Computed values

[r²SCAN with the gap of HSE06, with independent particles] Ba₂YInTe₅ (barium yttrium indium telluride) (space group Cmc2₁, orthorhombic): optical constant k of the film at 532 nm = 0.23, n_film(532 nm) = 3.10
[r²SCAN with the gap of HSE06, with independent particles] cubic BaSnO3 (space group Pm-3m): optical constant k of the film at 532 nm = 0.00, n_film(532 nm) = 2.07
[r²SCAN with the gap of HSE06, with independent particles] β-tellurium trioxide: optical constant k of the film at 532 nm = 0.00, n_film(532 nm) = 2.16
[r²SCAN with the gap of HSE06, with independent particles] Ba₈Ti₃Nb₄O₂₄ (barium titanium niobium oxide) (space group P3m1, trigonal): optical constant k of the film at 532 nm = 0.00, n_film(532 nm) = 2.23